Computed values

| compound | space group | method | V/N [Å³/atom] |
|---|---|---|---|
| ordered In₀.₅Ga₀.₅Se | No. 23 | RPBE | 28.6 |